When Hf₂NbGa [No. 123] is calculated with r²SCAN, the lattice constant a is 3.457 Å, the lattice constant c is 6.393 Å, the density is 11.29 g/cm³, the mean distance to the nearest neighbour is 2.919 Å and the shortest distance between two atoms is 2.918 Å. We ran r²SCAN+SOC on the neutral Ba vacancy (V_Ba) in BaLaTe₂ [No. 160] (28 atoms per supercell, pure elements as reference) (remark: doubtful: it includes the strain energy of another functional's geometry) and found that its formation energy is 1.67 eV. When Zr3NbRu [R3m] is calculated with PET-OMAD-S (machine-learned potential), the bulk modulus is 121 GPa. When Sc₂Ru₃In [No. 65] is calculated with r²SCAN, the formation energy is -0.43 eV per atom. When W₂AlInO₈ [No. 164] is calculated with SOGGA11, the theoretical band gap is 4.28 eV. We ran vdW-DF3-opt2 on Se substituting for Te (next to 1 Cu and 2 Pd) in PdCuTe4 [P2/m] (1 in 32) and found that its density of states within about 0.4 eV of the Fermi level is 0.528 states/eV per atom. When BaGa₄O₇ [No. 31] is calculated with AM05, the theoretical widest gap near the Fermi level is 2.932 eV and the theoretical gap between filled and empty levels is 2.932 eV. We ran PBEsol on CuFeCoGe₂ [No. 51] and found that its elastic Debye temperature is 481.3 K.